Computed values

Crystal  Functional  Remark  Result  experiment
nickel/a-ZrO₂  r2SCAN with HSE06 band edges  a learned potential made the glass; doubtful  hole injection barrier 3.61 eV  Ni on ZrO2 (cubic): Schottky barrier for holes 3.76 eV (single crystal, (001) face, yttria-stabilised, about 0.5 monolayer Al at interface, XPS)
Al3Mo on amorphous Al2O3  r2SCAN with HSE06 band edges  a learned potential made the glass; doubtful  hole injection barrier 4.43 eV  -
Al3W on amorphous HfO2  r2SCAN with HSE06 band edges  a learned potential made the glass; doubtful  hole injection barrier 4.42 eV  -
CoTi/a-SiO₂  r2SCAN with HSE06 band edges  a learned potential made the glass; doubtful  hole injection barrier 5.50 eV  -
MoRu/a-SiO₂  r2SCAN with HSE06 band edges  a learned potential made the glass; doubtful  hole injection barrier 5.13 eV  -
MgPd/a-ZrO₂  r2SCAN with HSE06 band edges  a learned potential made the glass; doubtful  hole injection barrier 4.31 eV  -
amorphous Al0.6Nb0.4O1.9 on GaN  r2SCAN with hybrid band edges  a learned potential made the glass  valence band discontinuity (hole barrier) 1.62 eV  -
Pm-3m NdHg(100) on I4/mmm Bi2O2Te(112)  r2SCAN+rVV10 with HSE06 band edges  this method failed a lab check: a barrier's change between two metals on one substrate; 4f levels left out  hole injection barrier 0.672 eV  -
Cd on amorphous ZrO2  r2SCAN with HSE06 band edges  a learned potential made the glass; doubtful  hole injection barrier 4.11 eV  -
calcium/a-HfO₂  r2SCAN with HSE06 band edges  a learned potential made the glass; doubtful  hole injection barrier 4.65 eV  -
MgSr/a-Al₂O₃  r2SCAN with HSE06 band edges  a learned potential made the glass; doubtful  hole injection barrier 5.10 eV  -
a-Si₀.₆La₀.₄O₁.₈/gallium nitride gate stack  r2SCAN with hybrid band edges  a learned potential made the glass  valence band discontinuity (hole barrier) 1.07 eV  -
Cu₃Fe/a-ZrO₂  r2SCAN with HSE06 band edges  a learned potential made the glass; doubtful  hole injection barrier 3.83 eV  -
BaPb on amorphous ZrO2  r2SCAN with HSE06 band edges  a learned potential made the glass; doubtful  hole injection barrier 4.35 eV  -
NiTi/a-SiO₂  r2SCAN with HSE06 band edges  a learned potential made the glass; doubtful  hole injection barrier 5.37 eV  -
AuMg/a-SiO₂  r2SCAN with HSE06 band edges  a learned potential made the glass; doubtful  hole injection barrier 5.70 eV  -